MACE-MPA-0 (machine-learned potential) run on CaMgGa3 in I-4m2 finished: V/N = 21.4 Å³/atom
WC run on potassium bisulfide(100) slab in Cmcm, 7.0 Å thick film (remark: doubtful: it includes the strain energy of another functional's geometry) finished: surface energy γ = 0.16 J m-2